At the GW (G0W0 from PBE) level, rutile TiO2 (space group P42/mnm) (+1.5% biaxial strain in the (001) plane) shows a computed min. direct gap of 3.070 eV. Experimentally, unstrained TiO2 (rutile, P42/mnm) has a smallest direct gap of 3.2 eV.
At the PBE level, In2Al5PAs6 (space group Cm) shows a computed min. direct gap of 1.008 eV.
According to HSE06@PBE, GaInP2 (space group P3m1, no. 156) (+0.8% (0001) biaxial strain) has a computed min. direct gap of 1.100 eV. As measured, unstrained Ga0.5In0.5P (alloy, F-43m) has a band gap of 1.98 eV.
According to rev-vdW-DF2, GaN (space group P63/mmc) has a computed min. direct gap of 1.061 eV. As measured, GaN (2H, P63mc) has a band gap of 3.39 eV (300 K).